Simulation summary

formula	symmetry	method	result
TiBi₂O₅	I4mm	DFT-HSE06	calculated band gap 3.00 eV
Au₂Rb	P6/mmm	DFT-r2SCAN	mass per unit volume 8.71 g cm⁻³; E_hull (compound itself excluded from the hull) 81 meV atom⁻¹; E_coh per atom 2.77 eV atom⁻¹; density of states at the Fermi energy 0.21 per eV per atom